Simulation summary

LAK on r2SCAN geometries run on a-InGaZnO (In:Ga:Zn = 1:4:1), Ga atom (bonded to 5 O; 3.64 Å from the defect) at an O vacancy holding one H (charge +1; as H on metal; the missing O was bonded to 2 Ga and 1 Zn; nearest metals Ga at 1.7 Å, Ga at 2.2 Å, Zn at 2.7 Å, Ga at 2.9 Å and Ga at 3.5 Å) (remark: such values missed their lab check; a learned potential made the glass) finished: quadrupole interaction constant C_Q of the ⁷¹Ga nucleus = 18.1 MHz
PBEsol on HSE06 geometries run on alpha-Al2O3 (R-3c), Mo on Al's site, charge +1, spin 1, about C1 symmetry, nucleus: Al with 6 O at 1.85 to 1.97 Å, 3.28 Å from the atom with the most spin finished: e²qQ/h of ²⁷Al = 1.70 MHz, Voronoi atomic spin population ρ = 0.007 electrons
r2SCAN+rVV10 run on P42/nmc tetragonal HfO2:(La,F), La on 12.5% of cation sites, F on 6.25% of anion sites, no applied stress, one SQS realization with cell contents Hf28La4O60F4 (remark: not checked against measurements; the tetragonal cell is distorted, and is tetragonal only on average) finished: Hill bulk modulus, BH = 204 GPa, Hill-averaged shear modulus = 70 GPa
rev-vdW-DF2 run on surface reaction Si3H8_ad → SiH3SiH2SiH2_ad + H_ad on Si-terminated WSi2(112) (tetragonal phase) in the presence of 12.9 coadsorbed O per nm², cell cross-section 1.24 nm^2 (remark: this method missed its lab check on clean surfaces' barriers; the surface itself rearranges; it may split as it lands; may include a further rebuilding of the surface) finished: forward activation barrier from the adsorbed reactant = 1.22 eV
ωB97X-D3(BJ) run on reactant complex of the gas-phase abstraction Pt(CH3)2(cod) + F → Pt(cyclo[CH2CH2CHCHCH2CHCHCH])(CH3)2 + HF, doublet; cod: 1,5-cyclooctadiene finished: distance between the C and H atoms whose bond is broken in the reaction = 1.10 Å, Mayer bond order of the C–H bond broken in the reaction = 0.92, separation of the fluorine and hydrogen atoms between which the reaction forms a bond = 2.37 Å, F-H Mayer bond order (bond formed by the reaction) = 0.00
r2SCAN run on tungsten carbide (P-6m2), WC-type crystal, [2-1-13] tensile test, cell otherwise free to relax finished: W-C bond length (most elongated bond of this type) under a tensile strain of 0% = 2.199 Å, W-C bond length (most elongated bond of this type) under a tensile strain of 1% = 2.216 Å, W-C bond length (most elongated bond of this type) under a tensile strain of 2.5% = 2.243 Å, W-C bond length (most elongated bond of this type) under a tensile strain of 5% = 2.289 Å, W-C bond length (most elongated bond of this type) under a tensile strain of 7.5% = 2.336 Å, W-C bond length (most elongated bond of this type) under a tensile strain of 10% = 2.384 Å
ωB97X-D3(BJ) run on the transition state of the gas-phase ligand exchange SiH2(OCH3)2 + SiH4 → SiH3OCH3 + SiH3OCH3, singlet path finished: magnitude of the imaginary vibrational frequency = 211 cm⁻¹, additional inter-reactant Si–Si bond distance = 2.83 Å, Si-Si Mayer index, additional bond between the reaction partners = 0.17, sum of Hirshfeld atomic charges Σq over the fragment from reactant 1 = 0.09 e
LAK on r2SCAN geometries run on a-InGaZnO (In:Ga:Zn = 2:1:3), O atom (bonded to 4 Zn; 3.54 Å from the defect) at an O vacancy holding two H (charge +2; as one H on metal and a hydroxyl; the missing O was bonded to 3 In and 1 Zn; nearest metals In at 2.1 Å, In at 2.1 Å, Zn at 2.5 Å, In at 2.6 Å and Zn at 3.2 Å) (remark: such values missed their lab check; a learned potential made the glass; the sign means little, as η is near 1) finished: electric quadrupole coupling constant C_Q of the O-17 nucleus = 1.58 MHz
r2SCAN+rVV10 run on hydroxylated h-La2O3(0001) slab carrying 10.0 OH groups per nm², band of the rock of CH3 bonded to Si (the higher in wavenumber of 2 such; 3 modes per cell) at the reacting site after the step O-H* + SiMe3(NMe2) → O-SiMe3* + HNMe2, supercell cross-section 1.2 nm² (remark: not checked against measurements; one of several forms of this termination; the product may have lower forms) finished: integrated IR absorption intensity per cell, polarised along the surface normal = 2.6 km/mol
HSE06 run on ordered Hf0.5Zr0.5O2 (Pc), S replacing O, O site, 2 Hf + 2 Zr neighbours at a mean 2.19 Å, net moment 1 μB at charge +5 and 0 μB at charge +4, metastable form at charge +4 (remark: it has rearranged away from the named sites; one charge is never the lowest (negative U); an unsure charge correction; a lower structure may be missing; such energies were too low in their lab check) finished: vertical optical emission energy, conduction band to defect, charge +5 before capture = 2.29 eV
harmonic transition-state theory on RPBE//rev-vdW-DF2 run on H-transfer step from adsorbed CH3CHCHC to the Co(0001) surface, CH3CHCHC* → CH2CHCHC* + H* finished: log10(k1/s⁻¹), forward step, T = 200 °C = 7.3, log10(k1/s⁻¹), forward step, T = 300 °C = 8.2, log10(k1/s⁻¹), forward step, T = 400 °C = 8.9, common logarithm of the rate constant of the back reaction in s⁻¹ per site, at 300 °C and unit coverages = 7.3
ωB97X-D3(BJ) run on protonolysis channel of the gas-phase MoF6 + CH3C(O)OH reaction leading to Mo(CH3C(O)O)F5 + HF finished: ΔS‡(298 K, 1 bar) relative to separated reactants on the singlet surface = -163.7 J/(mol K), zero-point energy correction to the activation enthalpy from separated reactants (singlet pathway) = 1.7 kJ/mol